Simulation summary

Crystal & Space group & Functional & Volume [Å³ per atom] \\
\hline
orthorhombic Al3Ni3Fe2 & Amm2 & PET-OMat-S (machine-learned potential) & 11.8 \\
hexagonal PdSrSb & P63/mmc & GGA-PBEsol & 26.5 \\
monoclinic Y2OBr2 & C2/m & rVV10 & 25.8 \\
tetragonal CoGe2 & I4/mcm & r²SCAN & 13.7 \\
orthorhombic V5Si & Cmmm & r²SCAN & 13.1 \\
monoclinic Cs4Te5Se & Cm & PET-OMAD-S+D3(BJ) (machine-learned potential) & 38.2 \\
AlIn7P2Sb6 & Pm & r²SCAN & 32.0 \\
trigonal Pd3Mg2Sb & P-3m1 & r²SCAN & 16.6 \\